Computed values

crystal; symmetry; case; functional; remark; result
Cl₂CrFIn; P4/mmm, no. 123; magnetic configuration: parallel; HISS; -; total magnetic moment per atom 0.8 μB/atom
AsB₂P; R3m, no. 160; +2.4% biaxial strain parallel to (101̄0); GFN1-xTB (tight binding); -; mean atomic volume 13 Å³/atom
Au₂Nb; P6/mmm, no. 191; -; r²SCAN; -; bulk modulus B 196 GPa
AmOCl; -; sheet; rev-vdW-DF2+U+SOC; -; total magnetic moment per atom 1.9 μB/atom
AsAu₃Se₃; R3c, no. 161; -; SevenNet-l3i5 (machine-learned potential); -; "polycrystalline shear modulus in the Voigt-Reuss-Hill approximation 9.72 GPa; VRH Young's modulus 25.97 GPa; elastic stiffness constant C11 39.02 GPa; elastic stiffness constant C12 19.67 GPa; elastic stiffness constant C13 21.08 GPa; elastic stiffness constant C33 35.27 GPa"
perovskite O₃ScY; -; uniaxially strained by -3% along [001], zero transverse strain; GGA-PBEsol; -; "median of the energy distribution of optical transitions 8.368 eV; E_strain 10.69 meV per atom; stress along the uniaxial loading direction (positive for tension) -9.005 GPa"
Al₄C₅Nb; I4/m, no. 87; -; r2SCAN+SOC; -; average DOS within approximately ±0.2 eV of the Fermi level 0.498 states/eV per atom
Fe₂MoPt; I4̄m2, no. 119; -; GGA-PBEsol; -; "elastic stiffness constant C44 145.2 GPa; Voigt-Reuss-Hill Poisson ratio ν_VRH 0.299; polycrystalline longitudinal sound velocity 5.553 km/s; v_t (polycrystal) 2.972 km/s; θ_D^el 421.7 K"
Co₄RuW; F4̄3m, no. 216; -; r²SCAN; doubtful; ΔH_f 0.0 eV per atom
CoPd; R3̄m, no. 166; at a pressure of 9 GPa; EAM (force field); -; mean atomic volume 13 Å³/atom
Al₃CuNi₂; P3m1, no. 156; at the lattice parameters of Ni₂AgAl₃; MACE-MPA-0 (machine-learned potential); -; "elastic stiffness constant C44 34.14 GPa; Voigt-Reuss-Hill Poisson ratio ν_VRH 0.314; polycrystalline longitudinal sound velocity 4.754 km/s; v_t (polycrystal) 2.475 km/s; θ_D^el 340.7 K"
Ag₄MgTi; Cmmm, no. 65; -; GGA-PBEsol; -; mean atomic volume 17 Å³/atom
Cr₄V₉; R3̄m, no. 166; -; r²SCAN; doubtful: the run may have ended in a false, metastable or unconverged electronic or spin state; mean atomic volume 13 Å³/atom
orthorhombic Se₂Si; -; -3% biaxial strain parallel to (001); rev-vdW-DF2; -; calculated smallest valence-to-conduction band gap at the same k-point 1.603 eV
Al₅Pt₄Ta; P4/mmm, no. 123; -; r²SCAN; -; mean atomic volume 15 Å³/atom
C₄H₄I₂ZnN₂; Imma, no. 74; at a pressure of 6 GPa; optB88-vdW; -; hole eff. mass (directional harmonic avg.) 0.445 m_0